Crystal  System  Functional  Remark  Result
N(CH3)2 ligand detachment from Ti(N(CH3)2)(NH)* to give Ti(NH)* and N(CH3)2* on the N/Ti termination of TiN(100)  -  rev-vdW-DF2  this method puts whole depositions too far uphill  ΔE of reaction with adsorbates at infinite separation 1.56 eV
bare W(110) surface  reaction Ru(chd)(CO)3 → Ru(chd)(CO)2* + CO* (Ru(chd)(CO)3 = tricarbonyl(1,3-cyclohexadiene)ruthenium), cell footprint 1.13 nm²  RPBE//r²SCAN+rVV10  not checked against measurements  reaction energy before product desorption, relative to the separated reactants -2.59 eV
reaction Rh(EtCp)(chd)* → Rh(cyclo[C(CHCH3)CHCHCHCH])(chd)* + H* on Rh(211)  chd: 1,3-cyclohexadiene  rev-vdW-DF2  this method puts whole depositions too far uphill  ΔE of reaction with adsorbates at infinite separation -1.35 eV
clean amorphous HfO2 surface  etch step *HfBr2 + HBr(g) → *HfBr2-Br + H (on 1 O) (HBr splitting its H-Br bond; once the site has reacted with 2 HBr), simulation cell with a 1.19 nm² cross-section parallel to the surface  rev-vdW-DF2//r²SCAN+rVV10  not checked against measurements; one patch of a glass that a learned potential made; other bonds change too; the product isn't quite the equation's  energy of reaction, separated reactants to product -1.52 eV
OH-terminated α-Al2O3(0001) with a bridging-OH coverage of 15.3 per nm²  reaction OH* + aniline → NHPh* + H2O (surface group's replacement), cell cross-section 1.37 nm² parallel to the surface  r²SCAN+rVV10  not checked against measurements; the product isn't quite the equation's  overall reaction energy, from separated reactants to separated products 2.72 eV; E(adsorbed products) − E(separated reactants), before desorption 1.39 eV; desorption energy of the gaseous product 1.33 eV
Langmuir–Hinshelwood step cyclo[CCHCHCHCH](a) + O(a) → cyclo[CCCHCHCH](a) + OH(a) over Mo(110)  -  RPBE//rev-vdW-DF2  not checked against measurements  ΔE of reaction with adsorbates at infinite separation 0.60 eV
fivefold-coordinated site on the α-AlF3 (01-12) surface  ligand transfer F* + SiHCl(CH3)2 → Cl* + SiHF(CH3)2, which hands Cl to a top Al atom (originally bonded to 5 F), simulation cell with a 1.92 nm² cross-section parallel to the surface  r²SCAN+rVV10  not checked against measurements; the ligand ends on another atom  net reaction energy including product desorption, relative to the separated reactants -0.04 eV; product desorption energy 0.91 eV
hydrogen-free silicon oxycarbide glass with 9 atomic percent carbon (simulated as Si42C10O64)  reaction Si-C + NH3 → Si-NH2 + H-C of one molecule with one Si-C bond, at a representative 1.89 Å Si–C bond, with the attacked Si coordinated by 3 O and 1 C, and the leaving C by 4 Si at 107°, 114° and 117° to that bond  rev-vdW-DF2 on r²SCAN+rVV10 geometries  the same calculation in r2SCAN+rVV10 missed its lab check on reaction energies; the glass is a bond-switching model  energy change on reaction, starting from the free gas and the gas-free glass (negative when favoured) 1.77 eV
reaction cyclo[CH2CH2CH2CHCH]* → cyclo[CH2CH2CHCHCH]* + H* on Si-terminated hexagonal MoSi2(10-11)  -  optB88-vdW//rev-vdW-DF2  not checked against measurements  ΔE of reaction with adsorbates at infinite separation 0.50 eV
decomposition of SiI2N(CH3)2* into N(CH3)2* + SiI2* on the Si-terminated (021) facet of TiSi2 in the C49 structure (cell axes a < c < b)  -  RPBE//rev-vdW-DF2  not checked against measurements; an adsorbate has partly split  ΔE of reaction with adsorbates at infinite separation -0.34 eV
a-SiO2 (4.1 Si-CH3/nm²)  etch step (*O)2Si(CH3)2 + H2O(g) → (*O)Si(CH3)2(OH) + *OH (H2O breaking the Si-O back bond), Si site with initial bond lengths Si-O 1.64, 1.65 Å and Si-C 1.84, 1.85 Å, breaking the 1.64 Å bond, 1.45 nm² cell  HSE06-D3(BJ)//r²SCAN+rVV10 with a CCSD(T) cluster correction  not checked against measurements; may include the release of crowding strain; one patch of a glass that a learned potential made; one site of one small amorphous model  relative energy of the product (separated reactants = 0) -0.27 eV
reaction Ru(CH3)Cp(CO)2* → Ru(CH3)(CO)2* + (Cp)* on Ru(0001)  -  RPBE//rev-vdW-DF2  this method puts whole depositions too far uphill  ΔE of reaction with adsorbates at infinite separation -0.80 eV
elementary step CH3CCHC* → CH3C* + CHC* on NiSi(111) with mixed Ni/Si termination  -  RPBE//rev-vdW-DF2  not checked against measurements  ΔE of reaction with adsorbates at infinite separation 0.87 eV
reaction CNH* → CN* + H* on Si-terminated ZrSi2(021) (axes c < a < b)  -  RPBE//rev-vdW-DF2  not checked against measurements  ΔE of reaction with adsorbates at infinite separation -0.67 eV
the reaction Ta((CH3)3CN)(NH3)* → Ta(NH3)* + (CH3)3CN* on N-terminated ε-TaN(10-11)  -  optB88-vdW//rev-vdW-DF2  this method puts whole depositions too far uphill  ΔE of reaction with adsorbates at infinite separation -0.03 eV
bare Cu(111) surface  reaction AlMe3 → AlMe2* + Me* (AlMe3 = trimethylaluminium) at a full inhibitor layer of butanethiol (bound by BuSH → C4H9S* + ½ H2; 6.1 per nm²), less one molecule per cell,, cell footprint 1.48 nm²  optB88-vdW//r²SCAN+rVV10  not checked against measurements  reaction energy before product desorption, relative to the separated reactants -0.01 eV